Calculated properties

Q: What does rev-vdW-DF2 give for CHCHCHCHCH* on Ir(100) (remark: this method missed its lab check; some starts fell apart, so it may be short-lived)?
A: The formation energy referenced to gas-phase CH4 and H2 is 3.21 eV.

Q: What does DFT-HSE06 give for S_O–C_O in low quartz (silicon dioxide) (in its lowest form at each charge) (remark: not checked against measurements)?
A: The formation energy relative to the unstrained crystal at -1.5% hydrostatic volume strain, defect charge 0 is 28 meV, the formation energy relative to the unstrained crystal at +1.5% hydrostatic volume strain, defect charge 0 is -16 meV, the change in defect formation energy at -2% biaxial strain in the (001) plane for charge state 0 is 31 meV, the change in defect formation energy at +2% biaxial strain in the (001) plane for charge state 0 is 36 meV, the formation enthalpy change of the defect in charge state 0 with uniaxial loading along [100] to -1% strain, preferred orientation is -25 meV and the formation enthalpy change of the defect in charge state 0 with uniaxial loading along [100] to +1% strain, preferred orientation is -51 meV.

Task: estimate the r2SCAN+rVV10//rev-vdW-DF2 result for SiF2I2 adsorbed on Ni/Si-terminated NiSi(010) (axes b < a < c) (remark: the same calculation in rev-vdW-DF2 missed its lab check).
Answer: adsorption energy E_ads (negative = bound) -0.67 eV and formation energy with HF(g), SiH4(g), HI(g) and H2(g) as reference species -4.66 eV

Q: What does r2SCAN molecular dynamics give for the recoil ejection of HfF2 from the surface of monoclinic HfO2 (-111) slab, initially bare and then modified by exchanging O for 2 F (0.8 per nm²) (kick along the outward normal to the group HfF2 as a whole with ligands that it shared with its neighbours, which has 5 Hf-O and 3 F-Hf bonds to the surface and whose Hf lies 1.23 Å below the highest atom, 1.31 nm² cell at 0 K, one trajectory after a recoil of 21.24 eV)?
A: The PE gain (t = 13.52 fs) is 2.75 eV, the PE gain (t = 26.99 fs) is 5.57 eV, the PE gain (t = 41.92 fs) is 7.65 eV, the PE gain (t = 57.28 fs) is 9.99 eV, the PE gain (t = 76 fs) is 11.18 eV and the PE gain (t = 100.72 fs) is 11.73 eV.

Q: What does DFT-r2SCAN give for nickel impurity atoms dissolved in zirconium disilicide (ZrSi2) (space group No. 63) (rich limits set by the pure elements or spontaneous vacancies, ignoring other compounds) (remark: this method missed its lab check)?
A: The Q (V_Zr mechanism, equilibrium, Zr-rich, from the most stable site) is 9.90 eV, the activation energy for Si-vacancy-mediated diffusion at equilibrium under Zr-rich conditions, referenced to the most stable site is 1.58 eV, the activation energy for Zr-vacancy-mediated diffusion at equilibrium under Si-rich conditions, referenced to the most stable site is 6.73 eV and the Q (V_Si mechanism, equilibrium, Si-rich, from the most stable site) is 3.17 eV.

Task: estimate the PW6B95-D3(BJ)//ωB97X-D3(BJ) result for the prereactive complex in the gas-phase abstraction reaction of Nb(CH3)3Cl2 with CH3 forming Nb(CH2)(CH3)2Cl2 and CH4 (doublet) (remark: not checked against measurements).
Answer: enthalpy relative to the separated reactants at 298 K -3.1 kJ mol⁻¹

Task: estimate the rev-vdW-DF2 result for Ru(Me-amd)2(CO)2 adsorbed on Ru(10-15) precovered with 5.9 Si per nm² (1.69 nm² cell, Me-amd: N,N'-dimethylacetamidinate) (remark: an adsorbed state may be short-lived).
Answer: longest Ru–N bond in the adsorbed species 2.16 Å, longest C–N bond in the adsorbed species 1.48 Å, d_max(C-C) within the adsorbate 1.51 Å, longest Ru–C bond in the adsorbed species 1.99 Å and longest C–O bond in the adsorbed species 1.24 Å

Task: estimate the binary-encounter-Bethe (BEB) theory on Hartree-Fock orbitals with an ωB97M-V threshold result for gaseous BH(AsH3) (name: (arsine)hydridoboron) (remark: this method missed its lab check; a ground state's spin is unsure; a species has a lower, rearranged form).
Answer: maximum of the total ionization cross section σ_ion(E) for electron collisions 7.99 Å²

Q: What does r2SCAN+rVV10 give for one Ar atom in amorphous Y2O3 (at one cell's lowest site, centred 2.04 Å from the nearest atom of the undisturbed glass, closest contact Ar to O 2.91 Å) (remark: not checked against measurements; a learned potential made the glass; bonds of the glass change)?
A: The ΔE_sol (free gas → dissolved state, negative if exothermic) is 0.38 eV and the ZPE correction to the solution energy is 0.03 eV.

Task: estimate the HSE06 on r2SCAN+rVV10 geometries result for a free-standing (011) slab of polar orthorhombic (Pca21) Hf0.5Zr0.5O2 with 8 cation layers (polar axis c, Hf and Zr in alternate planes, at -3% biaxial strain, bare) (remark: not checked against measurements; it may have no barrier to the lower form; only metastable; the k-mesh can miss a band edge).
Answer: bulk-based EA of the positively polarized surface 1.45 eV and EA (bulk band edge, negative polar face) 3.09 eV

Task: estimate the rev-vdW-DF2 result for NH2NH adsorbed on Mo(110) precovered with 12.5 CO per nm² (1.12 nm² cell).
Answer: total net Bader charge summed over the adsorbate atoms -0.29 e, work function shift upon adsorption -0.06 eV and maximum harmonic vibrational wavenumber of the adsorbate 3323 cm⁻¹

Q: What does r2SCAN+rVV10 give for a Cl atom (bonded to Al, and to Al of the surface; Cl-Al 2.39 Å, Cl-surface Al 2.24 Å) of intact adsorbed AlCl3 on AlN(0001) surface with three F atoms per four surface Al atoms (coverage 1.00 per nm²) (remark: the slab has an unscreened polarization field; partly dissociated, with a bond stretched by over 18%; at best metastable, as a reacted form is lower; a bond of the surface opens)?
A: The vertical offset Δz from the highest non-H atom of the pre-adsorption surface is 0.5 Å.

Q: What does DFT-r2SCAN give for indium(III) nitride (InN) (space group No. 186) (wurtzite structure, in shear on (10-10) along [-12-10], other stresses relaxed)?
A: The ε_⊥ (normal to the slip plane) at shear strain γ = 21% is 2.3 %, the ε_⊥ (normal to the slip plane) at shear strain γ = 24.5% is 2.8 %, the ε_⊥ (normal to the slip plane) at shear strain γ = 26.2% is 3.0 % and the ε_⊥ (normal to the slip plane) at shear strain γ = 28% is 3.2 %.

Q: What does DFT-r2SCAN give for a Ga atom (bonded to 4 O at 1.83 to 1.92 Å) in amorphous mixed oxide of indium, gallium and zinc in the atomic proportions 1:4:1 (defect-free, quenched sample 3) (remark: such values missed their lab check; a learned potential made the glass)?
A: The ⁷¹Ga quadrupolar coupling constant C_Q is 13.2 MHz and the electric-field-gradient (EFG) asymmetry η is 0.88.

Task: estimate the r2SCAN+rVV10 result for a shorted FeCAP made of (001)-oriented Pca21 Hf0.5Zr0.5O2 and Mo(110) electrodes (8 cation planes thick, ordered alloy, bcc Mo strained to fit the film, abrupt single-domain model, polarization counted from cubic fluorite, with Al in place of the metal of the electrode's first plane at its top interface, polarized toward the top interface, at the interface that the polarization points toward) (remark: not checked against measurements).
Answer: area-normalised count of contacts from film zirconium to electrode aluminum 11.4 per nm², minimum distance between Zr in the film and Al in the electrode 2.86 Å and average Zr–Al contact length (Zr in the film, Al in the electrode) 3.18 Å

Task: estimate the HSE06 + transition-state theory with a kT/h prefactor result for an N vacancy near the interface of Si3N4 on the polar faces of Al0.25Ga0.75N (3.4 Å into the amorphous Si3N4 from interface 1, the metal face, (0001), of Al0.25Ga0.75N against Si3N4, total charge +1, reaction: the N vacancy + H2 → 2 H on its cations) (remark: one path at one site in one model; not checked against measurements).
Answer: log10(k_f/s⁻¹) with zero-point energy correction at 125 °C 3.0, log10(k_f/s⁻¹) with zero-point energy correction at 400 °C 7.3, log10 of the ZPE-corrected reverse rate constant in s⁻¹ at 125 °C -7.8 and log10 of the ZPE-corrected reverse rate constant in s⁻¹ at 400 °C 0.9

Q: What does DFT-HSE06 give for Zr_Al–Y_Al in corundum (aluminum oxide) (charge -1, spin 1, about C1 symmetry, nucleus: Zr with 6 O at 2.09 to 2.22 Å, part of the defect and with the most spin)?
A: The net spin within the atom's Voronoi cell is 1.096 electrons, the site-projected net spin of s character (PAW sphere) is 0.087 electrons, the atomic p spin population ρ_p (PAW sphere) is 0.001 electrons, the integrated d spin density inside the atomic PAW sphere is 0.816 electrons and the f-orbital spin population in the atom's PAW sphere is 0.002 electrons.

Q: What does LAK on r2SCAN geometries give for an In atom (bonded to 5 O; 2.82 Å from the defect) at an O vacancy (charge +2; the missing O was bonded to 1 In and 2 Ga; nearest metals Ga at 2.1 Å, Ga at 2.2 Å, In at 2.8 Å, In at 3.4 Å and In at 3.5 Å) in amorphous mixed oxide of indium, gallium and zinc in the atomic proportions 3:1:1 (remark: such values missed their lab check, which had only other elements; a learned potential made the glass)?
A: The C_Q (e²qQ/h) of ¹¹⁵In is 283 MHz.

Task: estimate the DFT-r2SCAN result for a Ga atom (bonded to 4 O; 3.36 Å from the defect) at an O vacancy with one H 2.5 Å away (charge -1; as H on metal; the missing O was bonded to 2 Ga and 1 Zn; the metals nearest to the vacant site are Ga at 1.4 Å, Zn at 1.6 Å, Ga at 2.9 Å, Ga at 3.4 Å and Zn at 3.4 Å) in amorphous In-Ga-Zn oxide (In:Ga:Zn = 2:3:1) (remark: such values missed their lab check; a learned potential made the glass; metals trap two of the electrons, and in HSE06 such forms are almost never as stable as charge +1).
Answer: ⁷¹Ga quadrupolar coupling constant C_Q -17.6 MHz and electric-field-gradient (EFG) asymmetry η 0.18

Q: What does PBEsol at r2SCAN's lattice give for Si_Ga–C_As in cubic gallium(III) arsenide (charge 0, C3v symmetry, local vibrational mode: the 3rd highest of 4, 2-fold degenerate)?
A: The ω_harm (64-site cell, 1 k-point) is 339 cm⁻¹.

Task: estimate the DFT-PBEsol result for polar orthorhombic (Pca21) Hf0.5Zr0.5O2 with Ba on 6.25% of the cation sites and compensating vacancies on 3.12% of the O sites (clamped to the polar phase's (001) plane at 0% biaxial strain, in its own lowest orientation, one quasi-random Hf15Zr15Ba2O62 cell) (remark: not checked against measurements).
Answer: energy relative to the polar orthorhombic Pca2_1 film 0.0 meV per formula unit

Task: estimate the rev-vdW-DF2 on r2SCAN+rVV10 geometries result for the reaction Si-Si + HBr → Si-Br + H-Si of one molecule with one Si-Si bond in amorphous Si40O70 cell representing SiOₓ at x = 1.75 (at one 2.38 Å bond picked as typical, with the attacked Si bonded to 3 O and 1 Si, and the leaving Si to 3 O and 1 Si at angles of 107°, 108° and 118° to the bond) (remark: barely checked against measurements; the glass is a bond-switching model; other bonds change too; probably about 0.2 eV too low, to judge by coupled cluster on molecules).
Answer: energy of the transition state with respect to the separated reactants (free molecule and glass) 1.63 eV and activation energy relative to the molecule's lowest-energy state next to the bond 1.44 eV

Q: What does optB88-vdW//rev-vdW-DF2 give for SiH4 adsorbed on Si-terminated TaSi2(10-12) precovered with 11.8 Si per nm² (1.53 nm² cell) (remark: the same calculation in rev-vdW-DF2 missed its lab check on clean surfaces)?
A: The adsorption energy E_ads (negative = bound) is -0.38 eV.

Q: What does PBEsol on HSE06 geometries give for V_Ga–Be_Ga in α-gallium(III) nitride (charge -1, spin 3/2, about C1 symmetry, nucleus: Ga with 4 N at 1.92 to 1.95 Å, 5.23 Å from the atom with the most spin) (remark: the isotropic part lacks core polarization)?
A: The A_iso(⁶⁹Ga) is -27.1 MHz and the ⁶⁹Ga anisotropic hyperfine parameter b (A∥ = a + 2b) is 0.52 MHz.